First-principles data

alpha-cristobalite SiO₂ (101) surface carrying 4.9 × 10¹⁴ single silanols/cm², band of the symmetric C-H stretch of CH3 bonded to N (2 modes per cell) at the reacting site after the step O-HfCl3* + Me2NNH2 → O-HfCl2(NHNMe2)* + HCl (earlier: HfCl4 binds at O-H and loses Cl as HCl), simulation cell of 1.6 nm² | GGA-PBEsol (remark: such values missed their lab check in r2SCAN+rVV10; the product may have lower forms) | harmonic wavenumber (intensity-weighted mean): 2922 cm-1